Si(001)-2×1 with all other surface sites capped by H, band of the Ge-H stretch of GeH2 bonded to two Si (the lower in wavenumber of 2 such; one mode per cell) at the reacting site before the step Cl* + H* → HCl(g) (with one atom from each of two neighbouring top atoms that aren't dimerised (SiH-Cl and GeH-H); each site atom also has an outer H), A$_{cell}$ = 2.4 nm² by rev-vdW-DF2 -> harmonic wavenumber 2003 cm-1
α-cristobalite SiO2(101) with 4.9 NH2 per nm², band of the N-H stretch of NH bonded to Hf and Si (one mode per cell) at the reacting site after the step N-H* + HfCl4 → N-HfCl3* + HCl, 1.6 nm² cell by HSE06-D3(BJ) (remark: such values missed their lab check in r2SCAN+rVV10; one of several forms of this termination; the product may have lower forms) -> harmonic wavenumber 3447 cm-1
β-Si$_{3}$N$_{4}$ [P6$_{3}$/m, No. 176], Si$_{\mathrm{N}}$-Al$_{\mathrm{Si}}$, charge +4, Cs symmetry, local vibrational mode: the 3rd highest of 3, mostly of atoms other than the defect's Al, in a phonon gap by HSE06 at r2SCAN's lattice (remark: its lab check passed, but had no case like this; may lie within the host's longitudinal optical band) -> harmonic wavenumber 781 cm-1